Computed values

Calculations on Sn2PbBaO6 (R32) with r2SCAN meta-GGA yield a mean electron effective mass of 0.37 electron masses.
With HSE06 hybrid DFT, we obtain for InAuGeSe2S2 (C2) (uniaxial [100] strain of +1.6%) a volume of 25.0 Å³ per atom.
Calculations on Ta2Si3 (C2/m) with r2SCAN meta-GGA yield a mean distance from the Si site to its 12 nearest neighbours of 2.780 Å.
Calculations on Ba2Nb5O9 (P4/mmm) (+1% biaxial strain in the (001) plane) with PET-OMat-S (machine-learned potential) yield an energy relative to the unstrained cell of 3.063 meV/atom and a mean in-plane stress, positive in tension of 3.478 GPa.
Calculations on Cu2PtIr3 (P4mm) with SevenNet-l3i5 (machine-learned potential) yield a lowest optical phonon at the zone centre (negative if imaginary) of 50.42 cm⁻¹.
With rVV10, we obtain for C16H24Cl2N2O4 (P-1) (-1% biaxial strain in the (001) plane) an energy relative to the unstrained cell of 0.160 meV/atom and a mean in-plane stress, positive in tension of -0.313 GPa.
Calculations on SnGe2Si2 (Imm2) (uniaxial [100] strain of +1.5%) with r2SCAN meta-GGA yield a lattice constant a of 4.122 Å, a lattice constant b of 4.061 Å, a lattice constant c of 28.75 Å, a density of 4.419 g/cm³, a mean distance to the nearest neighbour of 2.469 Å and a shortest distance from Si to its first shell of neighbours of 2.407 Å.
Calculations on Al4Ru2Ni4Co (P3m1) with DFT (PBEsol) yield a density of 7.253 g/cm³, a mean distance to the nearest neighbour of 2.409 Å, a lattice constant a of 4.033 Å, a lattice constant c of 9.814 Å and a mean distance from the Al site to its first shell of neighbours of 2.559 Å.